ordered Hf0.75Ti0.25Se2, two-dimensional structure / GW (G₀W₀@r2SCAN) / calculated minimum direct band gap: 1.555 eV
Cu3Pt2Co (Pmmm, No. 47) / r2SCAN-L / density of states within about 0.2 eV of the Fermi energy: 0.563 states/eV per atom / spin polarization near the Fermi level: -36.09 % / largest local spin magnetic moment μ_spin: 1.926 Bohr magnetons
SnIn2F6 (Fm-3m, No. 225) / PET-MAD-S 1.6 (machine-learned potential) (remark: without LO-TO splitting) / highest Γ-point phonon frequency: 556 cm⁻¹
CIN (R3m, No. 160), at 1 GPa / r2SCAN+D3(BJ) / directionally averaged hole effective mass (harmonic mean): 2.451 m0